Calculated properties

Task: estimate the r²SCAN result for PbFCl-type YSF.
Answer: n-type DOS effective mass 0.46 m0, effective density of states in the conduction band at 300 K 7.8e+18 cm⁻³, energy offset of the second conduction band from the first 1.48 eV, effective mass of a hole (m*h) 0.72 m0, hole DOS mass mdh 2.0 m0 and valence-band effective DOS at 300 K 7e+19 cm⁻³

Task: estimate the r²SCAN+rVV10 result for TlGeS₂ (Pnma, No. 62).
Answer: n-type DOS effective mass 1.1 m0, effective density of states in the conduction band at 300 K 3.1e+19 cm⁻³, energy offset of the second conduction band from the first 0.00 eV, effective mass of a hole (m*h) 0.64 m0, hole DOS mass mdh 1.2 m0 and valence-band effective DOS at 300 K 3.1e+19 cm⁻³

Q: What does r²SCAN+rVV10 give for Ba₂BeUS₅ (Cmc2₁, No. 36)?
A: The n-type DOS effective mass is 6.5 m0, the effective density of states in the conduction band at 300 K is 4.1e+20 cm⁻³, the separation between the lowest conduction band and the next one of the same spin is 0.00 eV, the effective mass of a hole (m*h) is 1.4 m0, the hole DOS mass mdh is 4.6 m0 and the valence-band effective DOS at 300 K is 2.5e+20 cm⁻³.

Task: estimate the r²SCAN+rVV10 result for Na₂BiInSe₄ (P2/m, No. 10).
Answer: n-type DOS effective mass 0.26 m0, effective density of states in the conduction band at 300 K 3.4e+18 cm⁻³, energy offset of the second conduction band from the first 1.00 eV, effective mass of a hole (m*h) 0.78 m0, hole DOS mass mdh 1.7 m0 and valence-band effective DOS at 300 K 5.5e+19 cm⁻³

Task: estimate the r²SCAN+rVV10 result for Cs₂Ni₃Te₄ (Fmmm, No. 69).
Answer: n-type DOS effective mass 1.7 m0, effective density of states in the conduction band at 300 K 5.5e+19 cm⁻³, energy offset of the second conduction band from the first 0.41 eV, effective mass of a hole (m*h) 0.87 m0, hole DOS mass mdh 2.3 m0 and valence-band effective DOS at 300 K 9e+19 cm⁻³

Q: What does r²SCAN give for VO₂F (Cc, No. 9)?
A: The n-type DOS effective mass is 9.6 m0, the effective density of states in the conduction band at 300 K is 7.5e+20 cm⁻³, the energy offset of the second conduction band from the first is 0.04 eV, the effective mass of a hole (m*h) is 7.9 m0, the hole DOS mass mdh is 9.4 m0 and the valence-band effective DOS at 300 K is 7.2e+20 cm⁻³.

Task: estimate the r²SCAN result for Be₂SnGeP₄ (I4̄, No. 82).
Answer: n-type DOS effective mass 0.68 m0, effective density of states in the conduction band at 300 K 1.4e+19 cm⁻³, energy offset of the second conduction band from the first 0.01 eV, effective mass of a hole (m*h) 0.35 m0, hole DOS mass mdh 0.84 m0 and valence-band effective DOS at 300 K 1.9e+19 cm⁻³

Q: What does r²SCAN+rVV10 give for Na4PoS (I41/amd)?
A: The n-type DOS effective mass is 0.23 m0, the effective density of states in the conduction band at 300 K is 2.7e+18 cm⁻³, the energy offset of the second conduction band from the first is 1.08 eV, the effective mass of a hole (m*h) is 5.5 m0, the hole DOS mass mdh is 10 m0 and the valence-band effective DOS at 300 K is 8e+20 cm⁻³.

Q: What does r²SCAN+rVV10 give for RaPa₂S₆ (P3̄1m, No. 162)?
A: The n-type DOS effective mass is 5.6 m0, the effective density of states in the conduction band at 300 K is 3.3e+20 cm⁻³, the energy offset of the second conduction band from the first is 0.00 eV, the effective mass of a hole (m*h) is 0.82 m0, the hole DOS mass mdh is 0.80 m0 and the valence-band effective DOS at 300 K is 1.8e+19 cm⁻³.

Q: What does r²SCAN give for La₈Ga₂Ti₂O₁₉ (Pm, No. 6)?
A: The n-type DOS effective mass is 2.1 m0, the effective density of states in the conduction band at 300 K is 7.7e+19 cm⁻³, the energy offset of the second conduction band from the first is 0.56 eV, the effective mass of a hole (m*h) is 13 m0, the hole DOS mass mdh is 16 m0 and the valence-band effective DOS at 300 K is 1.5e+21 cm⁻³.

Task: estimate the r²SCAN result for Sr₂HIO₆ (P1, No. 1).
Answer: n-type DOS effective mass 0.63 m0, effective density of states in the conduction band at 300 K 1.3e+19 cm⁻³, energy offset of the second conduction band from the first 3.35 eV, effective mass of a hole (m*h) 5.4 m0, hole DOS mass mdh 10 m0 and valence-band effective DOS at 300 K 8.4e+20 cm⁻³

Q: What does r²SCAN give for La₂ScCrSe₆ (P2₁/c, No. 14)?
A: The n-type DOS effective mass is 0.57 m0, the effective density of states in the conduction band at 300 K is 1.1e+19 cm⁻³, the separation between the lowest conduction band and the next one of the same spin is 0.03 eV, the spin splitting between the conduction band edges is 0.77 eV, the effective mass of a hole (m*h) is 0.51 m0 and the hole DOS mass mdh is 0.47 m0.

Task: estimate the r²SCAN result for Ca₂YRuO₆ (Pc, No. 7).
Answer: n-type DOS effective mass 9.1 m0, effective density of states in the conduction band at 300 K 6.9e+20 cm⁻³, separation between the lowest conduction band and the next one of the same spin 0.00 eV, effective mass of a hole (m*h) 12 m0, hole DOS mass mdh 11 m0 and valence-band effective DOS at 300 K 9.1e+20 cm⁻³

Task: estimate the r²SCAN+U result for BaSrYWO₆ (P1̄, No. 2).
Answer: n-type DOS effective mass 1.8 m0, effective density of states in the conduction band at 300 K 6.2e+19 cm⁻³, separation between the lowest conduction band and the next one of the same spin 0.00 eV, effective mass of a hole (m*h) 9.0 m0, hole DOS mass mdh 12 m0 and valence-band effective DOS at 300 K 1.1e+21 cm⁻³

Task: estimate the r²SCAN+rVV10 result for Ca₂Ga₂Se₂S₃ (P3̄m1, No. 164).
Answer: n-type DOS effective mass 0.21 m0, effective density of states in the conduction band at 300 K 2.5e+18 cm⁻³, energy offset of the second conduction band from the first 0.47 eV, effective mass of a hole (m*h) 1.4 m0, hole DOS mass mdh 2.6 m0 and valence-band effective DOS at 300 K 1.1e+20 cm⁻³

Q: What does r²SCAN+U give for GdCrVO6 (Cc)?
A: The n-type DOS effective mass is 7.3 m0, the effective density of states in the conduction band at 300 K is 4.9e+20 cm⁻³, the separation between the lowest conduction band and the next one of the same spin is 0.00 eV, the spin splitting between the conduction band edges is 0.85 eV, the effective mass of a hole (m*h) is 8.5 m0 and the hole DOS mass mdh is 8.7 m0.